When vanadium borate (space group P21/m) is calculated with r2SCAN+U, the elastic stiffness constant C44 is 182 GPa, the elastic stiffness constant C55 is 39.2 GPa, the elastic stiffness constant C66 is 36.7 GPa, the elastic stiffness constant C15 is 2.5 GPa, the elastic stiffness constant C25 is 0.2 GPa and the elastic stiffness constant C35 is 4.7 GPa.
We ran r2SCAN+rVV10 on Ba2RhZn (space group R3m) and found that its elastic stiffness constant C11 is 47.7 GPa, its elastic stiffness constant C12 is 30.4 GPa, its elastic stiffness constant C13 is 6.4 GPa, its elastic stiffness constant C33 is 20.3 GPa, its elastic stiffness constant C44 is 1.9 GPa and its elastic stiffness constant C14 is -0.3 GPa.
When Nb2PtGa3 (space group P63/mmc) is calculated with r²SCAN, the elastic stiffness constant C11 is 293 GPa, the elastic stiffness constant C12 is 115 GPa, the elastic stiffness constant C13 is 129 GPa, the elastic stiffness constant C33 is 340 GPa and the elastic stiffness constant C44 is 88.3 GPa.
When Cu2ZrSn2S5 (space group C2/m) is calculated with r²SCAN, the elastic stiffness constant C44 is 30.6 GPa, the elastic stiffness constant C55 is 17.1 GPa, the elastic stiffness constant C66 is 33.3 GPa, the elastic stiffness constant C15 is 5.0 GPa, the elastic stiffness constant C25 is 3.3 GPa and the elastic stiffness constant C35 is 3.0 GPa.